Calculated properties

An O atom (neighbours Zn at 1.85 Å (which has 3 O), In at 2.08 Å (6 O), In at 2.12 Å (5 O); 2.79 Å from the defect) at interstitial H (charge 0; as H on metal; nearest metals Zn at 1.7 Å, Ga at 2.0 Å, Zn at 3.3 Å, Zn at 3.7 Å and In at 3.7 Å) in low-density amorphous InGaZnO$_4$ (4.75 g/cm³) was studied in HSE06 on r2SCAN geometries (remark: a learned potential made the glass; the structure isn't a minimum in HSE06; this form is never the stable one in HSE06), where its site-projected s spin magnetisation (PAW sphere) equals 0.003 electrons and its atomic p spin population (PAW sphere) equals 0.097 electrons.
Within PBEsol ΔSCF on r2SCAN+rVV10 geometries, a C atom (in C5H2F6O2; bonded to 2 C and O) of reacted hexafluoroacetylacetone (enol) (turned into C6H5F6O2 (with CH3 from the slab, on Si)) on α-cristobalite SiO$_2$(101) with OSiMe3 and OH coverages of 2.4 and 2.4 nm⁻² (coverage 0.61 per nm²) (remark: its lab check passed, but had no case like this; one of several forms of this termination; other products may be lower) is found to have a C 1s binding energy (referenced to the vacuum level of the adsorbate-free surface, calibrated to one measured line) of 291.74 eV.
The complex formed by a substitutional Sn impurity and a substitutional Ga impurity in diamond cubic Si (charge 0, spin 1/2, about C3v symmetry, nucleus: Sn with 3 Si at 2.53 Å and 1 Ga at 2.66 Å, part of the defect and with the most spin) was studied in HSE06 (remark: probably depends on the cell's size; the isotropic part lacks core polarization), where its ¹¹⁹Sn isotropic hyperfine parameter equals -167 MHz and its anisotropic part (A∥ − a)/2 of the ¹¹⁹Sn hyperfine interaction equals -224 MHz.
Within CCSD(T)//ωB97X-D3(BJ), the gas-phase ion-pair formation e⁻ + HfCl2(NH2) → HfCl2⁺ + NH2⁻ + e⁻ (remark: not checked against measurements) is found to have a thermodynamic energy threshold E$_{thr}$ at 0 K of 11.37 eV.